Calculated properties

HSE06 predicts that a C atom (bonded to 1 H at 1.09 Å, 1 C at 1.70 Å and 2 Si at 1.86 to 1.87 Å; 3.8 Å from the defect's centre; 0.1 Å into the amorphous SiO2 from the interface at the Si face (0001) of 4H-SiC) at an O vacancy (charge +2; 2.7 Å into the amorphous SiO2 from the interface at the Si face (0001) of 4H-SiC) in a stack of SiO2 on the polar planes of SiC (4H polytype) (remark: one small model of the interface) has a q_C (IAO, ground state) of -0.63 e.